| formula | symmetry | expt. | method | result |
|---|---|---|---|---|
| Al3 Rh2 Ti1 | P4/mmm, tetragonal | - | r²SCAN | product of resistivity and electron mean free path along the c direction 18.36 10⁻¹⁶ Ω m² |
| PdSn | P63/mmc | PdSn (B31, Pnma): band gap 0 eV (a metal, no gap) | HISS | computed band gap 0.0 eV |